Simulation summary

Q: What does GGA-PBEsol give for CuGaW2O8 in P2, monoclinic?
A: The CBM effective mass is 1.58 mₑ.